Computed values

HF adsorbed on AlN(10-10), with one NH2 on each top Al and one H on each top N, coverage 1.08 per nm², reacted: split into F (unbound) and H (on N), 1 F-H bond opened; r2SCAN+rVV10; shortest bond from adsorbate H to surface N 1.08 Å; shortest hydrogen bond (N-H···F, from the surface's H to the acceptor) 1.46 Å
SiH2CH3* ⟶ SiHCH3* + H* at the Si-terminated (011) facet of IrSi (lattice constants b < a < c); harmonic transition-state theory on r2SCAN+rVV10//rev-vdW-DF2 (remark: the same calculation in rev-vdW-DF2 missed its lab check on barriers; no saddle was found on the path); log10 of the forward rate constant in s⁻¹ (200 °C) 10.1; log10 of the forward rate constant in s⁻¹ (300 °C) 10.7; log10 of the forward rate constant in s⁻¹ (400 °C) 11.2; log10 of the backward rate constant in s⁻¹ (300 °C, per site at unit coverages) 7.4
InGaZnO4 in the amorphous state, Zn atom (bonded to 4 O; 3.23 Å from the defect) at interstitial H (charge +1; as a hydroxyl; nearest metals Zn at 2.5 Å, Zn at 2.5 Å, In at 2.6 Å, Zn at 2.7 Å and Ga at 3.1 Å); HSE06 on r2SCAN geometries (remark: such values missed their lab check; a learned potential made the glass; includes a lasting rearrangement of the glass); quadrupole coupling C_Q of ⁶⁷Zn 17.4 MHz
gas-phase reaction BH3(CO) → BH3 + CO; a collision-limit estimate on CCSD(T)//PBE0-D3(BJ) (remark: not checked against measurements); log10 of an upper bound on the high-pressure rate constant in s⁻¹ (200 °C) 6.8; log10 of an upper bound on the high-pressure rate constant in s⁻¹ (300 °C) 8.6; log10 of an upper bound on the high-pressure rate constant in s⁻¹ (400 °C) 9.8
alpha-BeO, B_Be, charge +1, no free-carrier scattering, 1e20 defects/cm³, averaged over directions; PBEsol (partly with r2SCAN force constants) + T-matrix and Boltzmann transport (remark: the same calculation in r2SCAN missed its lab check on dopants that give free carriers; the defect's scattering is probably a little low); lattice thermal conductivity at 200 K 505 W/(m K); lattice thermal conductivity at 400 K 193 W/(m K); lattice thermal conductivity at 600 K 122 W/(m K)
monoclinic HfO2 in P21/c, P on O's site, on the O site with 3 Hf neighbours at a mean 2.08 Å, net spin 1 μB at charge 0 and 0 μB at charge -1; r2SCAN + one-dimensional multiphonon theory with HSE06 coupling (remark: one charge is never the lowest (negative U); the host also self-traps holes; other routes probably dominate; such values missed their lab check badly, and real capture can be far faster); direct multiphonon capture cross-section at 300 K (hole capture at charge -1) 1.5e-22 cm²
alpha-cristobalite SiO2 (101) surface, single silanol coverage 4.9 /nm², reaction Hf-O-H* + SiH(NMe2)3 → Hf-O-SiH(NMe2)2* + HNMe2 (next cycle's ligand exchange; following O-H* + HfCl4 → O-HfCl3* + HCl and then O-HfCl3* + H2O → O-HfCl2(OH)* + HCl and then O-HfCl2(OH)* + H2O → O-HfCl(OH)2* + HCl and then O-HfCl(OH)2* + H2O → O-Hf(OH)3* + HCl; the grafted Hf is bonded to one O and one OH of the surface), 1.63 nm² cell; HSE06-D3(BJ)//r2SCAN+rVV10 (remark: not checked against measurements); adsorption energy before reaction (negative if bound) -1.17 eV; reaction energy (from the separated reactants to the separated products) -1.13 eV; reaction energy (from the separated reactants to the separated products, at the best site found) -1.38 eV; reaction energy (from the separated reactants to the adsorbed products, before desorption) -1.64 eV; desorption energy of the gaseous product 0.50 eV
dimerized Si(100)-(2×1) slab bearing one NH2 per dimer along one side of the row and one H per dimer along the other, reaction C4H9S* → C4H8 + SH* at a full inhibitor layer of butanethiol (bound by BuSH + NH2* → C4H9S* + NH3; 3.4 per nm²), 1.18 nm² cell; transition-state theory on r2SCAN+rVV10 (remark: this method missed its lab check on layers' densities and losses); Arrhenius activation energy of the forward reaction (250 °C) 2.46 eV; log10 of the prefactor of the forward reaction in s⁻¹ (250 °C) 14.8; log10 of the rate constant of the forward reaction in s⁻¹ (250 °C) -8.9; log10 of the reverse rate constant in s⁻¹ (250 °C) -4.4; Arrhenius activation energy of desorption of the gaseous product (250 °C) 0.33 eV; log10 of the prefactor of desorption of the gaseous product in s⁻¹ (250 °C) 15.6
free pair of neutral niobium and xenon atoms, lowest electronic state found, classical scattering by the repulsive part of the potential, by centre-of-mass energy; scalar-relativistic r2SCAN (remark: not checked against measurements); momentum-transfer cross section (at 100 eV) 5.89 Å²; momentum-transfer cross section (at 300 eV) 3.62 Å²; momentum-transfer cross section (at 1000 eV) 1.94 Å²; momentum-transfer cross section (at 3000 eV) 1.04 Å²
amorphous Al2O3 with 7.2 OH per 100 Å² of surface, reaction [C2H5O]* + MoOCl4 → Cl* + [C2H5O]MoOCl3 at a full inhibitor layer of ethanol (bound by EtOH + OH* → C2H5O* + H2O; 5.4 per nm²), less one molecule per cell,, 1.11 nm² cell, gas at 10 Pa; transition-state theory on r2SCAN+rVV10 (remark: not checked against measurements; an unconfirmed saddle; one patch of a glass that a learned potential made; the slab has a lower form; with estimated vibrations); Arrhenius activation energy of the reaction from the adsorbed state (400 °C) 0.54 eV; log10 of the prefactor of the reaction from the adsorbed state in s⁻¹ (400 °C) 13.2; log10 of the rate constant of the reaction from the adsorbed state in s⁻¹ (400 °C) 9.2; log10 of the reaction probability per collision (400 °C) -2.2
amorphous Ga2O3, Ga atom (bonded to 4 O; to 5 O without the defect; 3.85 Å from the defect) at interstitial H (charge -1; as H on metal; nearest metals Ga at 1.6 Å, Ga at 1.7 Å, Ga at 2.5 Å, Ga at 2.6 Å and Ga at 3.2 Å); HSE06 on r2SCAN geometries (remark: such values missed their lab check; a learned potential made the glass; usually not the lowest form at this charge); quadrupole coupling C_Q of ⁷¹Ga 15.8 MHz
an isolated pair of neutral As and Sr atoms, lowest electronic state found, relative to the separate atoms; scalar-relativistic Hartree-Fock (remark: not checked against measurements); interaction energy (1.3 Å apart) 51.87 eV; interaction energy (1.4 Å apart) 35.78 eV; interaction energy (1.5 Å apart) 24.99 eV; interaction energy (1.6 Å apart) 17.72 eV; interaction energy (1.8 Å apart) 9.292 eV; interaction energy (2 Å apart) 4.940 eV
OCH3 adsorption complex on clean Cu(111), coverage 1.14 per nm², intact; rev-vdW-DF2 (remark: the same calculation in r2SCAN+rVV10 missed its lab check); adsorption energy (negative if bound) -2.61 eV
amorphous In-Ga-Zn-O (In:Ga:Zn = 3:1:1), O atom (bonded to 1 In, 1 Ga and 1 Zn; 3.38 Å from the defect) at an O vacancy (charge 0; the missing O was bonded to 1 In and 3 Zn; nearest metals In at 1.2 Å, Zn at 2.0 Å, Zn at 2.4 Å, Zn at 2.8 Å and Zn at 3.3 Å); LAK on r2SCAN geometries (remark: such values missed their lab check; a learned potential made the glass); quadrupole coupling C_Q of ¹⁷O 4.11 MHz
Mo in place of one Nb atom 4.1 Å below the Si-terminated NbSi2(10-12) surface; BEEF-vdW on rescaled rev-vdW-DF2 geometries (remark: the same calculation in rev-vdW-DF2 missed its lab check on pure metals); substitution energy (Mo taken from solid Mo, Nb returned to solid Nb) 0.30 eV
AbA BaB AbA-stacked MoS2/WS2/MoS2 heterotrilayer, sites lettered from the bottom, anions in capitals, strained to a common lattice; optB86b-vdW (remark: not checked against measurements); valence band maximum relative to the vacuum above -5.495 eV; conduction band minimum relative to the vacuum above -4.390 eV
CH2OH* → HCHO* + H* on Co/Si-terminated CoSi(100); RPBE//rev-vdW-DF2; activation barrier from the adsorbed reactant 0.74 eV
a-Si3N4 slab terminated by NH2 (4.3 nm⁻²) and NH (4.3 nm⁻²), reaction N-H* + PH2(tBu) → N-PH(tBu)* + H2 (PH2(tBu) = (tert-butyl)phosphine), 1.16 nm² cell, gas at 10 Pa; transition-state theory on optB88-vdW//r2SCAN+rVV10 (remark: r2SCAN+rVV10 missed its lab check on sticking probabilities; its edge-sharing tetrahedra may be unusually reactive; one patch of a glass that a learned potential made; the slab has a lower form; with estimated vibrations); log10 of the net rate per site in s⁻¹, ignoring competing reactions (150 °C) -20.3; log10 of the net rate per site in s⁻¹, ignoring competing reactions (250 °C) -16.7; log10 of the net rate per site in s⁻¹, ignoring competing reactions (350 °C) -14.2; log10 of the net rate per site in s⁻¹, ignoring competing reactions (450 °C) -12.4
the second transition state in the aqueous cleavage of the Si-H bond of Si(GeH3)2F-H (a cluster model of SiGe) by OH⁻, 3 further explicit waters, etchant at 1 mol/L, associative path; at this point: Si-H breaks and 2 H transfers; B3LYP-D4/C-PCM; Si-H distance (bond to the leaving group) 2.052 Å; magnitude of the imaginary frequency 905 cm-1
gaseous Zr(MeCp)2(OMe), name: methoxobis(methylcyclopentadienyl)zirconium; ωB97M-V without VV10//ωB97X-D3(BJ); dipole moment 0.76 D
clean CuO(111) slab, reaction Cu* + Hhfac(g) → Cu(hfac)* + H* (on O) at a top Cu atom (originally bonded to 3 O), 1.39 nm² cell; r2SCAN+rVV10 (remark: not checked against measurements; r2SCAN+rVV10 distorts this crystal's cell); reaction energy of the ligand's uptake -2.42 eV
Ta((CH3)3CN)(N(CH3)2) adsorbed on N-terminated ε-TaN(10-11); r2SCAN+rVV10//rev-vdW-DF2 (remark: the same calculation in rev-vdW-DF2 missed its lab check); formation energy (against Ta(s), CH4(g), NH3(g) and H2(g)) 1.93 eV
gas-phase reaction InF3(C2H4) → InF3 + C2H4; a collision-limit estimate on r2SCAN-D4//PBE0-D3(BJ) (remark: not checked against measurements); log10 of an upper bound on the high-pressure rate constant in s⁻¹ (200 °C) 7.6; log10 of an upper bound on the high-pressure rate constant in s⁻¹ (300 °C) 9.0; log10 of an upper bound on the high-pressure rate constant in s⁻¹ (400 °C) 10.0
AlAs, nearest-neighbor O_As–H_i pair, charge 0, Cs symmetry, local vibrational mode: the 9th highest of 10 found about its light atoms, in a phonon gap; DFT (r2SCAN) (remark: its lab check passed, but had no case like this; further local modes may be missing); isotope shift of the harmonic wavenumber (¹⁸O in place of ¹⁶O at the defect's O) -1.8 cm-1